Calculated properties

When a surface Ir atom (bonded to 9 Ir, and to C of the adsorbate; 1.1 Å below the adsorbate-free surface's top heavy atom) beside reacted CF2 (split into CF (on Ir and O) and F (on Ir)) on (111) surface of iridium with 25% of its fcc hollows occupied by oxygen in a 2×2 superstructure (coverage 0.98 per nm²) is calculated with RPBE ΔSCF on r2SCAN+rVV10 geometries (remark: its lab check passed, but had no case like this; other products may be lower), the core-level Ir 4f7/2 binding energy (from the Fermi level, calibrated to one measured line) is 60.76 eV and the core-level Ir 4f7/2 binding-energy shift (relative to the substrate's own line) is -0.04 eV.